First-principles data

Compound; Symmetry; System; Functional; Remark; Result
ordered Hf0.5Zr0.5O2; #7; complex of an yttrium substitutional on zirconium and a lanthanum substitutional on hafnium, polar orthorhombic phase, Hf and Zr in alternate (001) planes, charge 0, atom: Y with 7 O at 2.19 to 2.35 Å, part of the defect; DFT-r2SCAN; -; ground-state q_Bader(Y) 2.23 e
W; #223; yttrium substitutional, lowest-energy inequivalent site; DFT-r2SCAN; -; "q_Bader(Y) 1.29 e; μ(Y) 0 μB; relaxation volume 7.3 Å3; minimum Y-W distance 2.62 Å"
Al2Pt; #225; yttrium substitutional on platinum; DFT-r2SCAN; -; "q_Bader(Y) 1.60 e; μ(Y) 0 μB; relaxation volume 9.2 Å3; minimum Y-Pt distance 2.90 Å; minimum Y-Al distance 2.95 Å"
AlSc; #221; yttrium diffusing by the vacancy mechanism, occupying the Sc lattice site, associated with a missing Sc atom; DFT-r2SCAN; -; "Q_Bader(Y), lowest-energy state 1.26 e; magnetic moment of Y in the lowest-energy state 0 μB; ground-state relaxation volume -2.7 Å3; shortest Y–Al interatomic distance in the most stable configuration 2.99 Å; shortest Y–Sc interatomic distance in the most stable configuration 3.33 Å"
AlN; -; complex of an yttrium substitutional on aluminum and an oxygen substitutional on nitrogen, charge -1, atom: Y with 4 N at 2.17 to 2.88 Å and 1 O at 2.18 Å, part of the defect; DFT-r2SCAN; -; ground-state q_Bader(Y) 1.83 e
NbN; #187; yttrium substitutional on niobium; DFT-r2SCAN; -; "q_Bader(Y) 1.66 e; μ(Y) 0.13 μB; relaxation volume 5.6 Å3; minimum Y-N distance 2.33 Å; minimum Y-Nb distance 2.89 Å"
bixbyite Y2O3; -; bismuth substitutional on yttrium, charge 0, on the Y site with 6 O at 2.28 Å, atom: Y with 6 O at 2.28 to 2.29 Å, 5.3 Å from the defect; DFT-r2SCAN; -; "ground-state q_Bader(Y) 2.21 e; Δq_Bader(Y) relative to the pristine bulk 0.00 e"
an extra Y atom in amorphous TiB2; -; relaxed from the largest voids, mean over sites; DFT-r2SCAN; a learned potential made the glass; "net Bader charge on Y in the relaxed resting position 1.57 e; Bader atomic volume of Y in the relaxed resting position 13.4 Å3; local moment on the Y atom at its resting site 0 μB; separation of the yttrium atom from its closest neighbor in the relaxed state 2.44 Å"
corundum (Al2O3); -; complex of an yttrium substitutional on aluminum and a fluorine substitutional on oxygen, charge +1, atom: Y with 8 O at 2.03 to 3.06 Å and 1 F at 2.39 Å, part of the defect; DFT-r2SCAN; -; ground-state q_Bader(Y) 2.18 e